Computed values

Task: estimate the harmonic transition-state theory on rev-vdW-DF2 result for the reaction Ru(EtCp)2* → Ru(EtCp)* + (EtCp)* on Ru(0001) precovered with 0.6 (EtCp) per nm² (periodic surface cell of 1.59 square nanometres) (remark: this method missed its lab check on clean surfaces' barriers; DFT didn't follow the whole path; may be too fast, as any rise to the separated fragments isn't counted).
Answer: log10 of the forward rate coefficient in s⁻¹ at 200 °C -0.7, log10 of the forward rate coefficient in s⁻¹ at 300 °C 1.7 and log10 of the forward rate coefficient in s⁻¹ at 400 °C 3.4

Q: What does harmonic transition-state theory on r2SCAN+rVV10//rev-vdW-DF2 give for CH3CH2CH* dissociation to CH3CH2C* + H* at the (211) surface of rhodium (remark: the same calculation in rev-vdW-DF2 missed its lab check on barriers; the slab's lower magnetic state isn't used)?
A: The log10 of the forward rate coefficient in s⁻¹ at 200 °C is 12.0, the log10 of the forward rate coefficient in s⁻¹ at 300 °C is 12.2, the log10 of the forward rate coefficient in s⁻¹ at 400 °C is 12.3 and the lg(k_rev/s⁻¹) at 300 °C, site-normalised, unit coverages is 5.4.